Simulation summary

MEAM (force field) predicts that VPd3 (Pm-3m) (+3% uniaxial strain along [001]) has an elastic strain energy of 4.463 meV atom⁻¹ and a uniaxial tensile stress (negative in compression) of 3.410 GPa.
PBEsol predicts that Co3GeSi (Cmcm, no. 63) (-2.4% biaxial (001) strain at constant perpendicular cell length) (remark: doubtful) has an elastic strain energy of 21.00 meV atom⁻¹.
PET-OMat-S (machine-learned potential) gives MgZnO2 (Cm, no. 8) (ε_biax = -0.8% in the (001) plane) an elastic strain energy of 0.877 meV atom⁻¹ and an average in-plane stress (tensile positive) of -1.449 GPa.
bond-order (force field) gives Cd4Te3Se (P-43m, no. 215) (+1.6% biaxial (001) strain at constant perpendicular cell length) an elastic strain energy of 4.450 meV atom⁻¹ and an average in-plane stress (tensile positive) of 1.337 GPa.
PBEsol predicts that chalcopyrite copper gallium diselenide (ε_biax = +1.6% in the (110) plane) has an elastic strain energy of 4.301 meV atom⁻¹, an average in-plane stress (tensile positive) of 2.006 GPa and a median energy of optical excitations of 2.775 eV.
r2SCAN gives TaV2Rh3Ni6 (C2/m, no. 12) (ε_biax = +3% in the (100) plane) (remark: doubtful) an elastic strain energy of 30.47 meV atom⁻¹.
MACE-MPA-0 (machine-learned potential) gives V2NiAl2B2 (Cmmm, no. 65) (-3% biaxial (001) strain at constant perpendicular cell length) an elastic strain energy of 28.29 meV atom⁻¹ and an average in-plane stress (tensile positive) of -14.73 GPa.
SevenNet-0 (machine-learned potential) predicts that SmAsSe (P4/nmm, no. 129) (ε_biax = -3.6% in the (001) plane) has an elastic strain energy of 30.48 meV atom⁻¹ and an average in-plane stress (tensile positive) of -5.793 GPa.
PET-OMat-S+D3(BJ) (machine-learned potential) gives Au2CuAgIn4Te8 (Amm2, no. 38) (+3% biaxial (001) strain at constant perpendicular cell length) an elastic strain energy of 16.20 meV atom⁻¹ and an average in-plane stress (tensile positive) of 2.515 GPa.
SevenNet-l3i5 (machine-learned potential) gives MnCo7 (Fm-3m, no. 225) (ε_biax = -1% in the (110) plane) an elastic strain energy of 2.466 meV atom⁻¹ and an average in-plane stress (tensile positive) of -3.976 GPa.
r2SCAN predicts that delafossite InAgO2 (sheared by +1.12% between the [1-100] and [11-20] axes) has an elastic strain energy of 0.339 meV atom⁻¹ and a shearing stress (τ) of 0.588 GPa.
LDA gives Y2ScAlO6 (R-3, no. 148) (-1.6% uniaxial deformation along [0001]) an elastic strain energy of 2.275 meV atom⁻¹ and a uniaxial tensile stress (negative in compression) of -4.251 GPa.